Computed values

According to scalar-relativistic Hartree-Fock, an isolated pair of neutral O and Zn atoms (lowest electronic state found, head-on collision, by centre-of-mass energy) (remark: not checked against measurements) has a r_min at 1 eV of 1.547 Å, a r_min at 3 eV of 1.428 Å, a r_min at 10 eV of 1.228 Å, a r_min at 30 eV of 1.020 Å, a r_min at 100 eV of 0.774 Å and a r_min at 300 eV of 0.569 Å. According to scalar-relativistic ωB97M-V, the Rb + Y system (two neutral atoms in free space) (lowest state identified, atoms colliding head-on, vs. initial relative kinetic energy) (remark: not checked against measurements) has a r_min at 1 eV of 2.592 Å, a r_min at 3 eV of 2.238 Å, a r_min at 10 eV of 1.871 Å, a r_min at 30 eV of 1.538 Å, a r_min at 100 eV of 1.194 Å and a r_min at 300 eV of 0.902 Å. According to scalar-relativistic LDA, an isolated pair of neutral Zr and Ru atoms (lowest electronic state found, head-on collision, by centre-of-mass energy) (remark: not checked against measurements) has a r_min at 1 eV of 1.530 Å, a r_min at 3 eV of 1.502 Å, a r_min at 10 eV of 1.427 Å, a r_min at 30 eV of 1.299 Å, a r_min at 100 eV of 1.101 Å and a r_min at 300 eV of 0.899 Å. At the scalar-relativistic r²SCAN level, the Pd + In system (two neutral atoms in free space) (lowest state identified, atoms colliding head-on, vs. initial relative kinetic energy) (remark: not checked against measurements) shows a r_min at 1 eV of 1.923 Å, a r_min at 3 eV of 1.844 Å, a r_min at 10 eV of 1.682 Å, a r_min at 30 eV of 1.478 Å, a r_min at 100 eV of 1.214 Å and a r_min at 300 eV of 0.957 Å. At the scalar-relativistic PBE0 level, an isolated pair of neutral Mg and V atoms (lowest electronic state found, head-on collision, by centre-of-mass energy) (remark: not checked against measurements) shows a r_min at 1 eV of 2.091 Å, a r_min at 3 eV of 1.832 Å, a r_min at 10 eV of 1.476 Å, a r_min at 30 eV of 1.182 Å, a r_min at 100 eV of 0.899 Å and a r_min at 300 eV of 0.630 Å. According to scalar-relativistic PBE0, the Ne + Au system (two neutral atoms in free space) (lowest state identified, atoms colliding head-on, vs. initial relative kinetic energy) (remark: not checked against measurements) has a r_min at 1000 eV of 0.529 Å and a r_min at 3000 eV of 0.3612 Å. According to scalar-relativistic PBE0, the Ti + V system (two neutral atoms in free space) (lowest state identified, atoms colliding head-on, vs. initial relative kinetic energy) (remark: not checked against measurements) has a r_min at 1000 eV of 0.4944 Å and a r_min at 3000 eV of 0.3311 Å. According to scalar-relativistic r²SCAN, an isolated pair of neutral Cr and Co atoms (lowest electronic state found, head-on collision, by centre-of-mass energy) (remark: not checked against measurements; r2SCAN's free Co atom has a configuration that isn't the lowest in CCSD(T)) has a r_min at 1 eV of 1.635 Å, a r_min at 3 eV of 1.481 Å, a r_min at 10 eV of 1.289 Å, a r_min at 30 eV of 1.109 Å and a r_min at 100 eV of 0.897 Å. According to scalar-relativistic CCSD(T), the Cs + Au system (two neutral atoms in free space) (lowest state identified, atoms colliding head-on, vs. initial relative kinetic energy) (remark: not checked against measurements) has a r_min at 3000 eV of 0.574 Å. At the scalar-relativistic MP2 level, the Cd + Sn system (two neutral atoms in free space) (lowest state identified, atoms colliding head-on, vs. initial relative kinetic energy) (remark: not checked against measurements) shows a r_min at 1 eV of 2.208 Å, a r_min at 3 eV of 2.019 Å, a r_min at 10 eV of 1.761 Å, a r_min at 30 eV of 1.510 Å, a r_min at 100 eV of 1.235 Å and a r_min at 300 eV of 0.981 Å. According to scalar-relativistic CCSD(T), the Be + F system (two neutral atoms in free space) (lowest state identified, atoms colliding head-on, vs. initial relative kinetic energy) (remark: not checked against measurements) has a r_min at 1000 eV of 0.1894 Å and a r_min at 3000 eV of 0.0984 Å. According to scalar-relativistic CCSD(T), an isolated pair of neutral Li and Mn atoms (lowest electronic state found, head-on collision, by centre-of-mass energy) (remark: not checked against measurements) has a r_min at 3000 eV of 0.1469 Å. At the scalar-relativistic CCSD(T) level, the O + Kr system (two neutral atoms in free space) (lowest state identified, atoms colliding head-on, vs. initial relative kinetic energy) (remark: not checked against measurements) shows a r_min at 1000 eV of 0.420 Å and a r_min at 3000 eV of 0.2717 Å. According to scalar-relativistic MP2, the B + Zr system (two neutral atoms in free space) (lowest state identified, atoms colliding head-on, vs. initial relative kinetic energy) (remark: not checked against measurements) has a r_min at 1000 eV of 0.3759 Å and a r_min at 3000 eV of 0.2303 Å. According to scalar-relativistic r²SCAN, the Al + Sc system (two neutral atoms in free space) (lowest state identified, atoms colliding head-on, vs. initial relative kinetic energy) (remark: not checked against measurements) has a r_min at 1000 eV of 0.4265 Å and a r_min at 3000 eV of 0.2688 Å. According to scalar-relativistic r²SCAN, the Rb + Cd system (two neutral atoms in free space) (lowest state identified, atoms colliding head-on, vs. initial relative kinetic energy) (remark: not checked against measurements) has a r_min at 1 eV of 2.673 Å, a r_min at 3 eV of 2.269 Å, a r_min at 10 eV of 1.835 Å, a r_min at 30 eV of 1.499 Å, a r_min at 100 eV of 1.176 Å and a r_min at 300 eV of 0.923 Å. At the scalar-relativistic LDA level, the Ca + Rh system (two neutral atoms in free space) (lowest state identified, atoms colliding head-on, vs. initial relative kinetic energy) (remark: not checked against measurements) shows a r_min at 1000 eV of 0.580 Å and a r_min at 3000 eV of 0.3972 Å. At the scalar-relativistic LDA level, the P + Mn system (two neutral atoms in free space) (lowest state identified, atoms colliding head-on, vs. initial relative kinetic energy) (remark: not checked against measurements) shows a r_min at 1 eV of 1.539 Å, a r_min at 3 eV of 1.473 Å, a r_min at 10 eV of 1.331 Å, a r_min at 30 eV of 1.129 Å, a r_min at 100 eV of 0.888 Å and a r_min at 300 eV of 0.680 Å. At the scalar-relativistic PBE0 level, an isolated pair of neutral Br and Zr atoms (lowest electronic state found, head-on collision, by centre-of-mass energy) (remark: not checked against measurements) shows a r_min at 1 eV of 1.861 Å, a r_min at 3 eV of 1.795 Å, a r_min at 10 eV of 1.645 Å, a r_min at 30 eV of 1.433 Å, a r_min at 100 eV of 1.146 Å and a r_min at 300 eV of 0.878 Å. According to scalar-relativistic ωB97M-V, an isolated pair of neutral S and Ag atoms (lowest electronic state found, head-on collision, by centre-of-mass energy) (remark: not checked against measurements) has a r_min at 1 eV of 1.758 Å, a r_min at 3 eV of 1.671 Å, a r_min at 10 eV of 1.495 Å, a r_min at 30 eV of 1.274 Å, a r_min at 100 eV of 1.013 Å and a r_min at 300 eV of 0.794 Å. According to scalar-relativistic Hartree-Fock, the P + Bi system (two neutral atoms in free space) (lowest state identified, atoms colliding head-on, vs. initial relative kinetic energy) (remark: not checked against measurements) has a r_min at 300 eV of 0.856 Å, a r_min at 1000 eV of 0.610 Å and a r_min at 3000 eV of 0.4228 Å. According to scalar-relativistic ωB97M-V, the Cl + Tc system (two neutral atoms in free space) (lowest state identified, atoms colliding head-on, vs. initial relative kinetic energy) (remark: not checked against measurements) has a r_min at 1000 eV of 0.550 Å and a r_min at 3000 eV of 0.3768 Å. At the scalar-relativistic CCSD(T) level, an isolated pair of neutral Cl and Ta atoms (lowest electronic state found, head-on collision, by centre-of-mass energy) (remark: not checked against measurements) shows a r_min at 300 eV of 0.822 Å, a r_min at 1000 eV of 0.586 Å and a r_min at 3000 eV of 0.4156 Å. At the scalar-relativistic CCSD(T) level, an isolated pair of neutral Cr and W atoms (lowest electronic state found, head-on collision, by centre-of-mass energy) (remark: not checked against measurements; lacks spin-orbit coupling, which matters here) shows a r_min at 3 eV of 1.491 Å. According to scalar-relativistic LDA, the Mg + Ge system (two neutral atoms in free space) (lowest state identified, atoms colliding head-on, vs. initial relative kinetic energy) (remark: not checked against measurements) has a r_min at 1000 eV of 0.4546 Å and a r_min at 3000 eV of 0.3014 Å. According to scalar-relativistic LDA, the Ta + Bi system (two neutral atoms in free space) (lowest state identified, atoms colliding head-on, vs. initial relative kinetic energy) (remark: not checked against measurements) has a r_min at 300 eV of 1.033 Å, a r_min at 1000 eV of 0.784 Å and a r_min at 3000 eV of 0.592 Å. At the scalar-relativistic ωB97M-V level, the S + Sn system (two neutral atoms in free space) (lowest state identified, atoms colliding head-on, vs. initial relative kinetic energy) (remark: not checked against measurements) shows a r_min at 1 eV of 1.706 Å, a r_min at 3 eV of 1.655 Å, a r_min at 10 eV of 1.530 Å, a r_min at 30 eV of 1.334 Å, a r_min at 100 eV of 1.053 Å and a r_min at 300 eV of 0.808 Å. At the scalar-relativistic PBE0 level, the C + W system (two neutral atoms in free space) (lowest state identified, atoms colliding head-on, vs. initial relative kinetic energy) (remark: not checked against measurements; lacks spin-orbit coupling, which matters here) shows a r_min at 1 eV of 1.330 Å, a r_min at 3 eV of 1.290 Å, a r_min at 10 eV of 1.192 Å, a r_min at 30 eV of 1.043 Å and a r_min at 100 eV of 0.837 Å. According to scalar-relativistic r²SCAN, the Cl + Pt system (two neutral atoms in free space) (lowest state identified, atoms colliding head-on, vs. initial relative kinetic energy) (remark: not checked against measurements; lacks spin-orbit coupling, which matters here) has a r_min at 1 eV of 1.669 Å, a r_min at 3 eV of 1.612 Å, a r_min at 10 eV of 1.482 Å, a r_min at 30 eV of 1.299 Å and a r_min at 100 eV of 1.058 Å. According to scalar-relativistic Hartree-Fock, the Nb + Re system (two neutral atoms in free space) (lowest state identified, atoms colliding head-on, vs. initial relative kinetic energy) (remark: not checked against measurements; lacks spin-orbit coupling, which matters here) has a r_min at 3 eV of 1.890 Å, a r_min at 10 eV of 1.618 Å, a r_min at 30 eV of 1.397 Å and a r_min at 100 eV of 1.161 Å. According to scalar-relativistic PBE0, the V + W system (two neutral atoms in free space) (lowest state identified, atoms colliding head-on, vs. initial relative kinetic energy) (remark: not checked against measurements; lacks spin-orbit coupling, which matters here) has a r_min at 1 eV of 1.609 Å, a r_min at 3 eV of 1.533 Å, a r_min at 10 eV of 1.403 Å, a r_min at 30 eV of 1.245 Å and a r_min at 100 eV of 1.036 Å. According to scalar-relativistic ωB97M-V, the Ni + Bi system (two neutral atoms in free space) (lowest state identified, atoms colliding head-on, vs. initial relative kinetic energy) (remark: not checked against measurements) has a r_min at 1000 eV of 0.671 Å and a r_min at 3000 eV of 0.4931 Å.